With r2SCAN+rVV10 with HSE06 band edges, we obtain for Sn vacancy in BeCdSn2As4 (I-4) (site 2b at 0 0 0.5, in the growth that favours it most) (remark: further charges may be stable) a defect formation energy at mid-gap of 1.55 eV.
Calculations on substitutional Cr on the Cu site ($\mathrm{Cr_{Cu}}$) in GaCu$_{2}$BS$_{4}$ (I$\bar{4}$) (2a (0, 0, 0)) with r2SCAN with HSE06 band edges yield a number of singly occupied orbitals in the +2 charge state of 3, a number of singly occupied orbitals in the +1 charge state of 4, a number of singly occupied orbitals in the 0 charge state of 5, a number of singly occupied orbitals in the -1 charge state of 4 and a number of singly occupied orbitals in the -2 charge state of 3.
Calculations on La on Ba's site in Ba3W2O9 (R-3c) with HSE06 yield a (+/-) thermodynamic transition level above the valence band edge of 3.94 eV and a (+/-) thermodynamic transition level below the conduction band edge of 1.07 eV.
Calculations on a (001) slab of ZnPtSc (Cmcm) (terminated by half a layer of Zn, with ScPt beneath) with r2SCAN yield a Δz of surface Zn (positive away from the slab center) of -0.12 Å.
With r2SCAN, we obtain for a (20$\bar{1}$) slab of KTeOF$_{3}$ (P2$_{1}$) (terminated by half a layer of F, with K, Te, half a layer of F and O$_{2}$F$_{2}$ beneath) a Δz of surface F (positive away from the slab center) of 0.09 Å.
With r2SCAN, we obtain for a neutral Ru vacancy ($\mathrm{V_{Ru}}$) in 6H-RuBaO$_{3}$ (4f (1/3, 2/3, z) with z = 0.66, Ru-rich chemical potentials) a formation energy before relaxation of 4.65 eV and a change in total magnetic moment of 2 μ_B.
Calculations on interstitial H in Na2Cu4S3 (C2/m) with r2SCAN with HSE06 band edges yield a (+/-) thermodynamic transition level above the valence band edge of 0.23 eV and a (+/-) thermodynamic transition level below the conduction band edge of 0.55 eV.
Calculations on a (110) slab of LaCN$_{2}$F (Cmcm) (F-terminated, with La beneath, from the bulk band edges) with HSE06 yield a VBM depth below vacuum of 6.13 eV.
With r2SCAN, we obtain for the (010) surface of TiV3O8 (Cm) (ending in TiV3O8 over TiV3O8) a WF of 5.00 eV.
Calculations on substitutional O on the F site ($\mathrm{O_{F}}$) in LiSeF$_{5}$ (Cc) (4a site, fractional coordinates 0.33, 0.48, 0.3, growth limit where the defect forms most readily) with r2SCAN with HSE06 band edges yield a defect formation energy at mid-gap of 0.65 eV.
Calculations on a (101) slab of SnGa$_{2}$CdAs$_{4}$ (I$\bar{4}$2m) (terminated by half a layer of Cd, with As beneath) with r2SCAN+rVV10 yield a specific surface energy of 0.91 J/m².
Calculations on a (110) slab of SnO (Cmce) (O-terminated, with Sn, pattern: 1 of 2 that end so beneath) with r2SCAN+rVV10 yield a Δz of surface O (positive away from the slab center) of -0.18 Å.